DFT results

compound; symmetry; theory; lowest optical phonon at the zone centre (negative if imaginary) [cm⁻¹]
TaSiTe; P4/nmm; rVV10; 66.52